DFT results

formula  system  method  remark  result
slab model of the orthorhombic Pca21 HfO<sub>2</sub> (101) surface (free-standing, 8 cation layers)  c as the polar axis, unpassivated  HSE06 on r2SCAN+rVV10 geometries  not checked against measurements; includes the effect of the field from its faces' net charge; it may have no barrier to the lower form; only metastable  surface excess energy per unit area relative to the parent crystal, averaged over both sides 1.923 J/m^2; energy difference E − E<sub>m</sub> (m: bulk monoclinic P21/c phase) 618.5 meV per cation
slab model of the orthorhombic Pca21 ZrO<sub>2</sub> (001) surface (free-standing, 2 cation layers)  polar c axis, 1 F⁻ adsorbed on the positive surface and 1 O replaced by F on the negative surface per 27 Å² cell, faces labeled by the as-cut polarization  one-shot HSE06 on r2SCAN+rVV10 orbitals and geometries  not checked against measurements; the film left that phase as it relaxed, and what it became depends on the search  surface excess energy per unit area, averaged over the top and bottom surfaces and referenced to the crystal and free HF and H<sub>2</sub>O at 0 K 0.701 J/m^2; relative energy ΔE with the bulk m-phase (P21/c) and isolated HF and H<sub>2</sub>O at 0 K as reference states 646.7 meV per cation
slab model of the orthorhombic Pca21 Hf<sub>0.5</sub>Zr<sub>0.5</sub>O<sub>2</sub> (001) surface (free-standing, 6 cation layers)  polar axis c, Hf and Zr in alternate planes, at +3% biaxial strain, bare, faces named by its polarization as cut  PBEsol on r2SCAN+rVV10 geometries  not checked against measurements; the film left that phase as it relaxed, and what it became depends on the search  surface excess energy per unit area, averaged over both sides and referenced to the equally strained crystal 1.231 J/m^2; relative energy (unstrained monoclinic P21/c bulk taken as zero) 498.1 meV per cation; E<sub>vac</sub>(P+ face) − E<sub>vac</sub>(P− face) 0.00 eV